Simulation summary

Crystal & Space group & Case & Theory & Remark & Result \\
\hline
c-boron nitride & - & C$_{B}$–C$_{B}$ center, in its lowest form at each charge & r2SCAN meta-GGA & the pair may not be bound; not checked against measurements & relaxation volume for q = +2, E$_{F}$ at the VBM -1.8 Å^3; relaxation volume at charge +2, Fermi level at the bottom of the conduction band -0.7 Å^3; minimum dE_f/dε over defect orientations for biaxial tensile strain in the (001) plane, q = +2, E$_{F}$ at the VBM 65 meV/%; maximum dE_f/dε over defect orientations for biaxial tensile strain in the (001) plane, q = +2, E$_{F}$ at the VBM 76 meV/%; minimum ∂E$_{form}$/∂ε over orientations, uniaxial tension along [110] with lateral relaxation, charge state +2, Fermi level at E$_{v}$ 33 meV/%; strain coefficient of the formation energy (tension positive) for uniaxial loading along [110] with free lateral relaxation, most positive over orientations, charge +2, Fermi level at E$_{V}$ 42 meV/% \\
monoclinic HfO2 & P21/c & Nb on Hf's site next to interstitial O, charge -2, spin 1/2, about C1 symmetry, nucleus: Hf with 7 O at 2.04 to 2.24 Å, 4.14 Å from the atom with the most spin & DD-PBE0 on HSE06 geometries & - & N↑ − N↓ in the atom's Voronoi cell 0.002 electrons \\
HfZrO4 & Pc & C on O's site next to W on Hf's site, polar orthorhombic phase, Hf and Zr in alternate (001) planes, charge -2, on the O site with 2 Hf at 2.13 to 2.25 Å and 2 Zr at 2.13 to 2.26 Å, atom: W with 1 C at 1.87 Å and 5 O at 2.10 to 2.21 Å, part of the defect & HSE06 ΔSCF on r2SCAN geometries & such values missed their lab check, which had only other elements & W 4f XPS chemical shift vs. W on the Hf site (q = +2) -5.10 eV \\
Hf monomer on W(211) & - & - & DFT (PBEsol) & - & minimum adatom–W distance in the ground-state adsorption geometry 2.68 Å; height h at the preferred adsorption site, above the top atom of the clean surface 1.33 Å; Bader charge at the most stable site 0.79 e; absolute Hirshfeld spin moment of the adatom at its most stable site 0.00 Bohr magnetons \\
wurtzite AlN & P63mc & Mg on Al's site next to Ti on Al's site, in its lowest form at each charge & r2SCAN meta-GGA & its two charges lie on unlike sites or axes; not checked against measurements & (−1/0) acceptor level above the valence band 3.76 eV; shift per unit pressure of the (0/-1) defect level measured from the valence band edge, E$_{T}$ − E$_{V}$ 13 meV/GPa; pressure dependence of the (0/-1) level depth below E$_{C}$, d(E$_{C}$ − E$_{T}$)/dP 29 meV/GPa \\
ruthenium (Ru) & Fm$\bar{3}$m, No. 225 & under a constant hydrostatic pressure of 8 GPa, in tension along [111], other stresses relaxed, stress and strain counted from the hydrostatic state & r2SCAN meta-GGA & past the first instability in r2SCAN & spacing of the Ru-Ru neighbours stretched most by the load at 20% strain in tension 2.999 Å; spacing of the Ru-Ru neighbours stretched most by the load at 22.5% strain in tension 3.044 Å; spacing of the Ru-Ru neighbours stretched most by the load at 25% strain in tension 3.089 Å \\
diniobium nitride (Nb$_{2}$N) & P$\bar{3}$1m, No. 162 & vacancy-mediated migration of gold, on Nb's site, paired with a vacancy of Nb, rich limits set by the pure elements or spontaneous vacancies, ignoring other compounds & RPBE on r2SCAN geometries & the same calculation in r2SCAN missed its lab check; diffusion in real samples may be far faster & Q with thermal equilibrium vacancies (Nb-rich limit) 5.41 eV; Q with thermal equilibrium vacancies (N-rich limit) 4.19 eV \\
bixbyite-structure In$_{2}$O$_{3}$(111) fluorinated to 3.4 F per nm² & - & ligand transfer F* + SiCl4 → Cl* + SiFCl3, which hands Cl to a top In atom (originally bonded to 3 O and 3 F), 1.78 nm² cell & rev-vdW-DF2//r2SCAN+rVV10 & r2SCAN+rVV10 missed its lab check on barriers; the reagent may bind far more strongly at the surface's O & activation barrier relative to the adsorbed state 0.84 eV; max_(i<j) (E$_{j}$ − E$_{i}$) along the reaction path, including desorption 0.84 eV \\
bare Rh(111) & - & ordered monolayer of the phosphonic acid C11H25O3P (R-PO(OH)2 → RPO3H* + ½ H2, R = undecyl), 4.02 molecules per nm², 1 per cell & rev-vdW-DF2 & this kind of calculation missed its lab check & coating thickness t (highest atom of the surface before coating to highest atom of the monolayer, H ignored) 13.4 Å \\
reaction Ir(MeCp)(cod)* → Ir(cod)* + (MeCp)* on Ir(100) & - & cod: 1,5-cyclooctadiene & RPBE//rev-vdW-DF2 & the path may rise further; only an estimate, as no saddle converged & activation energy from the adsorbed reactant 0.23 eV; apparent activation energy relative to the gas-phase reactant 0.33 eV \\
inward diffusion of S at the Nb(110) surface & - & 1.6 S atoms/nm², from its most stable site on the surface to that up to 2.15 Å deep & RPBE on rescaled rev-vdW-DF2 geometries & not checked against measurements & overall activation barrier E$_{a}$ (not ZPE-corrected) 2.76 eV \\
clean C54-TiSi$_{2}$(001) & - & F atom (bonded to Si) of intact adsorbed SiF2, coverage 0.64 per nm² & RPBE ΔSCF on r2SCAN+rVV10 geometries & not checked against measurements; the thin slab distorts; the surface is metastable, as it has a lower form; a bond of the surface opens & F 1s BE shift (after adding the work function of the surface without adsorbates, reference: F attached to Si in SiF$_{2}$ vapor) -3.49 eV \\
NbN(100) surface carrying 1.3 adsorbed hydrogen atoms per nm², with no adsorbates beforehand & - & reaction 1/2 H2(g) → H(surface), 0.78 nm² cell & r2SCAN+rVV10 & not checked against measurements & mean ΔE$_{rxn}$ from zero up to this coverage -0.06 eV \\
perovskite BaTiO$_{3}$ with 4 K for Ba and 4 Nb for Ti per 8 formula units & - & one quasi-random cell, stress-free, space group Cc & r2SCAN+rVV10 & not checked against measurements & proportion of the valence band edge derived from oxygen states 0.99; CBM Nb fraction 0.67; CBM Ti fraction 0.25; CBM O fraction 0.07 \\
interstitial Cl atom beneath the θ-CuAl$_{2}$(001) surface with Al termination & - & 1.4 Cl atoms/nm², most stable site 2.15 to 5 Å deep & rev-vdW-DF2 & metastable, as a structure with a displaced host atom lies lower & Cl height above the topmost atoms of the clean surface -3.93 Å; closest chlorine–aluminum contact distance 2.33 Å; Bader effective charge of Cl -1.16 e \\
α-cristobalite SiO2(101) with 4.9 single silanols per nm² & - & reaction O-Ni(acac)* + H2S → O-Ni(SH)* + Hacac (co-reactant's ligand exchange; following O-H* + Ni(acac)2 → O-Ni(acac)* + Hacac; the grafted Ni is bonded to one O and one OH of the surface), 1.63 nm² cell & r2SCAN+rVV10 & this method missed its lab check on barriers & activation barrier relative to the adsorbed state 0.43 eV; transition state energy with respect to the isolated reactants -0.15 eV; reverse activation energy from the adsorbed products 0.10 eV; ΔE‡_overall, largest rise from any state to a subsequent one, desorption step included 1.42 eV \\